| Crystal | Space group | Functional | Remark | Magnetization M [μB per atom] |
|---|---|---|---|---|
| Lu₂Ir₃Si₅ | Ibam, #72 | r²SCAN | - | 0.00 |
| LiMnVCl₆ | P312, #149 | r2SCAN+U+rVV10 | the magnetic order is undecided | 0.78 |
| FeO(OH) | P2₁2₁2₁, #19 | r2SCAN+U | - | 0.00 |
| NaTiCl₃ | Pnma, #62 | r2SCAN+U+rVV10 | - | 0.40 |
| AgVCl6 | C2/c | r2SCAN+rVV10 | - | 0.00 |
| Na₂Ca₃Ta₂O₉ | R32, #155 | PBE | - | 0.00 |
| Sc₆Be₁₆Ge₇ | Fm-3m, #225 | r²SCAN | - | 0.00 |
| Mn3GeC | I4/mcm | r²SCAN | - | 0.21 |
| CsAu | P2₁3, #198 | r²SCAN | - | 0.00 |
| AlSbO₄ | P-42₁m, #113 | r²SCAN | - | 0.00 |
| Mn2Ge3O8 | P63/mmc | r2SCAN+U+rVV10 | - | 0.00 |
| B-type Dy₂O₃ | - | PBEsol | 4f moments left out | 0.00 |
| SrMgRhH6 | F-43m | r²SCAN | - | 0.00 |
| CsCuF5 | Cc | r²SCAN | - | 0.14 |
| CuTiF₆ | P2₁/c, #14 | r2SCAN+U | - | 0.00 |
| K2FeIO6 | P-3m1 | r²SCAN | - | 0.00 |
| Ba₂ZnO₂Cl₂ | I4/mmm, #139 | r²SCAN | - | 0.00 |
| Ni3Re4O12 | Im-3 | PBE | - | 0.00 |
| Rb3AuSe2 | R-3c | PBE | - | 0.00 |
| Fe₂Se₃S | Pm, #6 | r2SCAN+rVV10 | - | 0.00 |
| Rb₄ScCr₂F₁₂ | I4₁md, #109 | r2SCAN+U | - | 0.00 |
| LiLa₂FeO₆ | C2/m, #12 | r²SCAN | - | 0.00 |
| RbMnI₃ | Imma, #74 | r²SCAN | - | 0.00 |
| La3SbO3 | C2/m | r2SCAN+rVV10 | - | 0.00 |
| NaSnBi | P6₃mc, #186 | r²SCAN | - | 0.00 |
| CrTiF₆ | R-3, #148 | r2SCAN+rVV10 | - | 0.00 |
| GdHfF₇ | P2₁, #4 | r²SCAN | - | 0.00 |
| Pd₃Pb₂S₂ | Cmcm, #63 | r²SCAN | - | 0.00 |
| LaCu₅S₄ | P2/c, #13 | PBE | - | 0.00 |
| Rb₂VF₆ | C2/m, #12 | r2SCAN+U | the magnetic order is undecided | 0.11 |
| Eu₂HfO₄ | P2₁/c, #14 | PBE | - | 2.00 |
| Ag₆Sn₅Se₈ | P3m1, #156 | PBE | - | 0.00 |